First-principles data

Formula  Space group  System  Theory  Remark  Result
Nb3CN2  #187  neutral carbon vacancy defect, 24-atom supercell  DFT-PBE  -  density of states within about 0.4 eV of the Fermi level 0.345 states/eV per atom
Sn2Ge3SeTe4(010) surface  #8  8.5-Å-thick slab  DFT (r2SCAN)  doubtful: it includes the strain energy of another functional's geometry  surface energy 0.2 J/m2